First-principles data

Compound	Space group	System	Functional	Remark	Result
PRu₂SiSr	No. 107	-	rev-vdW-DF2	-	density of states within about 0.4 eV of the Fermi level 0.451 states/eV per atom
HfS₂Se₄Zr₂	No. 156	+1.5% biaxial strain in the (0001) plane	HSE06+D3(BJ)	-	volume 23.5 Å³ per atom
NaClF6	R-3	-	HSE	-	formation energy -0.99 eV per atom
Ba2SrNSb	P4/mmm	-	PET-MAD-S 1.6+D3(BJ) (machine-learned potential)	without LO-TO splitting	highest zone-center phonon 146 cm⁻¹
Al₈BaCa₃	No. 156	-	GGA-PBEsol	-	volume 21.9 Å³ per atom
NaLa2TaO6	P21/c	+2% uniaxial strain along [100]	r²SCAN	without LO-TO splitting	highest zone-center phonon 735 cm⁻¹
BrClP₂Sr₄	No. 10	-	WC	-	computed band gap 1.45 eV
NbPt₂Rh₂VZn₂	No. 21	-	OFR2	-	volume 14.2 Å³ per atom
LaYTl2S4	P2/m	+2.4% biaxial strain in the (001) plane	r²SCAN	-	energy relative to the unstrained cell 8.527 meV/atom; mean in-plane stress, positive in tension 1.999 GPa
CuPSr	No. 187	-	MS-PBEl	-	volume 21.2 Å³ per atom
Al₆InN₇	No. 160	+0.5% uniaxial strain along [0001]	r²SCAN	-	mean transverse strain -0.083 %
Bi₂Sc₃	No. 166	-	GGA-PBEsol	-	bulk modulus 53 GPa
Ag₂CaCl₆Sr	No. 146	-	DD-RSH-CAM	-	computed band gap 6.15 eV
Sr₄Te₃	No. 166	-	AM05	-	computed band gap 0.00 eV
Al₂IrY	No. 63	-	GGA-PBEsol	-	formation energy -0.84 eV per atom
Cu₂GaRh	No. 123	+3% uniaxial strain along [110]	LDA	-	density of states within about 0.2 eV of the Fermi level 0.243 states/eV per atom; mean Fermi velocity 6.358 10⁵ m/s; energy relative to the unstrained cell 8.093 meV/atom; uniaxial stress, positive in tension 6.631 GPa
N₂Sc₃	No. 164	+1% biaxial strain in the (0001) plane	v2-sregTM	-	density of states within about 0.2 eV of the Fermi level 0.324 states/eV per atom
CaPt₂Y	No. 123	+1.5% uniaxial strain along [001], other dimensions held	PET-OMat-S (machine-learned potential)	without LO-TO splitting	highest zone-center phonon 213 cm⁻¹
Ge₂TaV₂Zr	No. 99	-	LAK	-	formation energy -0.55 eV per atom
K2CaH3F	Immm	-0.5% biaxial strain in the (001) plane	WC	-	computed smallest direct gap 3.234 eV
Cu₂YZn₃	No. 191	-	r2SCAN+rVV10	-	formation energy -0.34 eV per atom
Ag₄I₅Li	No. 166	-	MACE-MPA-0 (machine-learned potential)	-	elastic constant C44 9.71 GPa; Poisson's ratio (Hill average) 0.347; longitudinal speed of sound in a polycrystal 2.633 km/s; transverse speed of sound in a polycrystal 1.274 km/s; elastic Debye temperature 138.7 K
MoNTi	No. 74	-	HSE	-	bulk modulus 255 GPa
Ni₃PdSi₄	No. 38	-2% biaxial strain in the (100) plane	r²SCAN	-	electron-phonon coupling constant λ 0.257; electrons' mean free path at 300 K 13.16 nm